According to r²SCAN+rVV10, P42/nmc tetragonal Hf0.5Zr0.5O2, Mg on 3.12% of cation sites, compensating O vacancies on 1.56% of O sites (in-plane cell vectors of the polar phase's (001) plane scaled by 0% biaxial strain, own orientation of lowest energy, one special quasi-random Zr16Hf15MgO63 cell) (remark: the cell is held, and may deform if free) has an average Born effective charge of Mg of 2.28 e, an average Born effective charge of Hf of 5.24 e, an average Born effective charge of Zr of 5.36 e and an average Born effective charge of O of -2.65 e.